At the PW91 level, TaVGe2 in Pmm2 shows a density of states within about 0.2 eV of the Fermi level of 0.560 states/eV per atom and a mean Fermi velocity of 4.134 10⁵ m/s.

At the PBE level, W3V2Zr in Cmmm shows a density of states within about 0.2 eV of the Fermi level of 0.914 states/eV per atom.